Simulation summary

Within r²SCAN, a neutral vacancy on the Zr sublattice (8-fold site) in Zr₃SiO₈ (space group I4̄2m) (periodic cell with 24 atoms) is found to have a net spin moment of the cell of 4 μB and a largest spin moment on one atom of 0.479 μB.
Within PET-MAD-S 1.6 (machine-learned potential), Bi substituting for Sb in Pd2InSb (space group P-6m2) (1 in 8) is found to have a substitution energy of 0.43 eV.
Within r²SCAN-L, Ba at the Sr position in α-SrCN₂ (1 of 8 replaced) (remark: doubtful: it includes the strain energy of another functional's geometry) is found to have a substitution energy of 0.19 eV.
A (001)-oriented surface of α-cristobalite SiO₂ (space group P4₁2₁2) (film 12.3 angstroms in thickness) was studied in PBEsol, where its ionization potential equals 8.07 eV. Measurements on SiO2 (amorphous) find an ionisation energy of 9.4 eV.
CuAlSeTe (space group I212121) was studied in HSE06, where its lattice constant a equals 5.846 Å, its lattice constant b equals 5.877 Å, its lattice constant c equals 11.49 Å, its density equals 4.998 g/cm³, its mean distance to the nearest neighbour equals 2.480 Å and its mean distance from Al to its 4 nearest neighbours equals 2.514 Å.
Mg₂GaSbN₄ (space group Pmc2₁) was studied in PET-OMAD-S+D3(BJ) (machine-learned potential), where its energy of formation equals -0.52 eV per atom.
Within LDA, a (101)-oriented surface of BaMgAsH (space group P4/nmm) (film 11.9 angstroms in thickness) is found to have an electron affinity of 3.59 eV.
Within r²SCAN+rVV10, As at the Ge position (site 2 of 13) in ordered Ge₆.₅Si₀.₅C (space group P1) (1 of 26 replaced) is found to have a substitution energy of 0.24 eV.
Within LDA, BeSiP2 (space group Pmn21) (remark: doubtful: it includes the strain energy of another functional's geometry) is found to have an energy of formation of -0.32 eV per atom.
Within r²SCAN+D3(BJ), a two-dimensional structure of NbTe₂ (space group P6̄m2) (1L) is found to have a cleavage energy of 0.49 J/m².
Within HSE06, NaSr₂RuO₆ (space group P2₁/c) is found to have a calculated gap between filled and empty levels of 1.058 eV and a largest spin moment on one atom of 0.559 μB.
Within r²SCAN+rVV10, Cd at the Ca position in CaScNi₂Al₄ (space group Amm2) (1 of 4 replaced) is found to have a substitution energy of 0.82 eV.